| compound | space group | case | method | remark | result |
|---|---|---|---|---|---|
| orthorhombic Ag2 Sc1 Zn1 | Cmcm | - | r2SCAN | - | E_form -0.21 eV atom⁻¹ |
| MgZrCo2 | Fm-3m | (110) surface, 6.5 Å film | r²SCAN+rVV10 | - | theoretical band gap Eg 0.00 eV |
| MgCdCu3Si | P63mc | - | HSE03 | doubtful: it includes the strain energy of another functional's geometry | mixing enthalpy with respect to P63/mmc Mg₂Cu₃Si and P63/mmc Cd₂Cu₃Si -11.03 meV per atom |
| rhombohedral Co3 Ge2(101̄1) surface | R3̄m | 12.5 Å thick film | r2SCAN | doubtful | vacuum work function 4.66 eV |
| hexagonal magnesium diboride | - | Ge substituting for Mg, sublattice concentration 1/8 | PBEsol | - | DOS near EF (about ±0.4 eV) 0.223 states/eV per atom |
| Sc8FeRu3Pd4 | I4/mmm | - | TM | doubtful: it includes the strain energy of another functional's geometry | E_form -0.67 eV atom⁻¹ |
| double perovskite CaHe₂ZrF₆(110) surface | - | 6.0 Å thick film | r2SCAN | - | theoretical band gap Eg 7.45 eV |
| monoclinic Ca1 In6 Pd6 | C2/m | neutral Pd antisite on the In site (14-fold site), supercell of 26 atoms | r2SCAN | - | mean outward NN displacement Δr around the defect -0.049 angstrom; greatest distance moved by any host atom 0.221 angstrom |
| Mn7FeB8 | Cm | - | PBEsol | - | avg. distance from Mn to its 7 NNs 2.151 angstrom; avg. distance from Fe to its 7 NNs 2.154 angstrom |
| tetragonal Au1 Cl6 Cu1 Rb2 | I4/mmm | - | PBEsol | - | electron band mass 0.20 m_e |
| tetragonal Fe1 Ni1 Zr4 | I422 | Co substituting for Fe, sublattice concentration 1/4 | HSE06 | - | DOS near EF (about ±0.4 eV) 0.710 states/eV per atom |
| trigonal Ni3 Zn2 Zr1(101̄0) surface | P3̄m1 | 7.2 Å thick film | PBEsol | - | DOS near EF (about ±0.2 eV) 0.602 states/eV per atom |
| tetragonal Al1 As1 Ga4 P4 | I4̄ | neutral F at an interstitial site, supercell of 30 atoms | HSE06 | - | theoretical widest gap in the density of states around EF 2.259 eV; theoretical energy of the lowest unoccupied state relative to the highest occupied state 0.000 eV |
| ScHf3Pt12 | P4/mmm | - | r2SCAN | - | cell parameter a 3.999 angstrom; c-axis length 15.99 angstrom |
| orthorhombic ordered Mg₀.₅Zn₀.₅Te(100) surface | Pna2₁ | 11.4 Å thick film | PBEsol | - | IP 5.55 eV |
| tetragonal Fe3 Mn1 | P4/mmm | Cr substituting for Mn, with 25% chromium | PBEsol | doubtful | cell parameter a 2.775 angstrom; c-axis length 5.621 angstrom; doped-site bond distance d_avg, averaged over the 8 nearest neighbours 2.414 angstrom; volume change per atom 0.622 % |
| tetragonal C1 N4 Ti5 | I4/mmm | neutral vacant Ti site (next to 4 C and 2 N), supercell of 50 atoms | r²SCAN+rVV10 | - | DOS near EF (about ±0.4 eV) 0.340 states/eV per atom |
| tetragonal Ge1 La1 Mn1 | P4/nmm | neutral vacant Mn site, supercell of 24 atoms | r2SCAN | doubtful: it relaxed to a cell whose proportions differ from the given one's by over 8% | DOS near EF (about ±0.4 eV) 0.586 states/eV per atom; spin polarization near the Fermi level -39.24 %; net magnetic moment of the simulation cell (spin only) 27.72 μB; largest single-site spin moment (m_max) 4.110 μB |
| orthorhombic Mo2 Nb1 Pt2 W3 | I2₁2₁2₁ | - | r2SCAN | doubtful: it includes the strain energy of another functional's geometry | E_form -0.05 eV atom⁻¹ |
| Au5Ag4Zn | P4/mmm | (110) surface, 8.1 Å film | PBEsol | doubtful | DOS near EF (about ±0.2 eV) 0.284 states/eV per atom |
| tetragonal Ag1 Au4 Ge3 La2 | P4̄m2 | neutral vacant Ge site (5-fold site), 30-atom supercell, referenced to the pure elements | PET-OMat-S (machine-learned potential) | - | defect formation enthalpy ΔHf 0.55 eV |
| orthorhombic Co5 Cu1 Pt6 | Cmmm | - | r2SCAN | - | magnetization M 1.06 Bohr magnetons per atom |
| tetragonal In1 Ir4 Ti3 | P4/mmm | Cd substituting for In, sublattice concentration 1/4 | HSE06 | doubtful: it includes the strain energy of another functional's geometry | substitution energy 0.57 eV |
| tetragonal Ni2 Se4 Zn1 | I4₁/amd | - | vdW-DF3-opt2 | - | DOS near EF (about ±0.4 eV) 0.618 states/eV per atom |
| trigonal Ga2 In1 P3 | P3m1 | - | r2SCAN | - | cell parameter a 3.956 angstrom; c-axis length 19.48 angstrom |
| Sr2CuSi | R3m | (11-20) surface, 6.2 Å film | HSE06 | doubtful: it includes the strain energy of another functional's geometry | γ_surf 0.67 J/m² |
| tetragonal Nb4 Ta3 Zr1 | P4/mmm | Hf substituting for Zr, sublattice concentration 1/4 | r2SCAN | - | substitution energy -0.07 eV |
| orthorhombic Al1 Ga2 N4 Y1 | Pmm2 | - | PET-OMAD-S (machine-learned potential) | - | atomic volume 12.5 Å^3/atom |
| rhombohedral C7 Ge1 Si6 Sn2 | R3m | neutral native Ge interstitial, supercell of 48 atoms | r2SCAN | - | greatest distance moved by any host atom 1.953 angstrom |
| hexagonal Au3 Ba1 Ga2 | P6/mmm | neutral vacant Au site, 36-atom supercell, referenced to the pure elements | PET-OMat-S (machine-learned potential) | - | defect formation enthalpy ΔHf 0.74 eV |
| tetragonal Co2 Cu1 Pt3(101) surface | P4/mmm | 10.4 Å thick film | SevenNet-l3i5 (machine-learned potential) | - | γ_surf 1.83 J/m² |
| tetragonal K1 Li2 Na1 S2 | P4mm | Sr substituting for K, sublattice concentration 1/4 | r²SCAN+D3(BJ) | - | substitution energy 0.79 eV |